Computed values

B-doped Σ13 (510)[001] symmetric tilt grain boundary of bcc Mo, with 1.32 solute atoms per square nanometre; RPBE (remark: the same calculation in r2SCAN missed its lab check); strongest-binding-site segregation energy, relative to the most stable site in bulk Mo (negative if bound) -3.63 eV